Calculated properties

Sc5MnCu4 (#123)
functional: EV93
computed band gap: 0.00 eV

manganese disilicide (MnSi2) (#139)
functional: HISS
computed band gap: 0.00 eV

Ba2SrFe2PbO9 (#164)
functional: PBEsol+DMFT
computed band gap: 0.00 eV

Al5InGa2Sb4As4 (#1)
functional: HSE06 hybrid DFT
computed band gap: 0.63 eV

TaPt (P4/mmm), (110) surface, 17.8 Å film
functional: HSE06 hybrid DFT
computed band gap: 0.00 eV
expt.: bulk TaPt (phase not stated): band gap = 0 eV (a metal, no gap)

KZnSb (#187), (11-20) surface plane, 6.7 Å film
functional: HSE06 hybrid DFT
computed band gap: 1.28 eV

Ti2Ru3BiSb (#8)
functional: HSE06 hybrid DFT
computed band gap: 1.05 eV

ScZr4N5, (110) film, about 10 Å thick ({210} on the underlying cubic axes), with C for the outermost N
functional: HSE06 hybrid DFT
computed band gap: 0.00 eV

In2AlGa3Te5Se (Cm)
functional: HSE06+D3
computed band gap: 1.77 eV

Pt4Ni (C2/m)
functional: r2SCAN meta-GGA
computed band gap: 0.00 eV

MoCoGe (#62)
functional: HSE06 hybrid DFT
computed band gap: 0.00 eV

diiron triselenide (Fe2Se3) (#167)
functional: HSE06 hybrid DFT
remark: doubtful
computed band gap: 0.36 eV

CdHgZnS3 (#4), (1 0 0) surface plane, 6.0 Å film
functional: HSE06 hybrid DFT
computed band gap: 2.79 eV

NbGe (#198), (0 0 1) surface plane, 10.2 Å film
functional: DFT-LDA
computed band gap: 0.00 eV

Rb2NaRhBr6, (10-10) film, about 13 Å thick (on the ordered crystal's own axes)
functional: HSE06 hybrid DFT
computed band gap: 3.21 eV

Sc3Pd2 (#123)
functional: vdW-DF3-opt2
computed band gap: 0.00 eV

Na2CN2 (C2/m)
functional: HISS
computed band gap: 4.87 eV

Cd3Zn2HgO6 (#12)
functional: M06-SX
computed band gap: 0.68 eV

Sc2PdAg (#123), (1 1 0) surface plane, 11.7 Å film
functional: HSE06 hybrid DFT
computed band gap: 0.00 eV

La3RhAu (#63), (1 1 0) surface plane, 11.7 Å film
functional: r2SCAN meta-GGA
computed band gap: 0.00 eV

ScW (#129), (0 0 1) surface plane, 7.5 Å film
functional: DFT (PBEsol)
computed band gap: 0.00 eV

Ga3AlP2Sb2 (#160), (11-20) surface plane, 10.2 Å film
functional: BEEF-vdW
computed band gap: 0.68 eV

Cr4CuTe8 (#216)
functional: AM05
computed band gap: 0.00 eV

Na3ScBr6 (#163)
functional: HSE06 hybrid DFT
computed band gap: 4.91 eV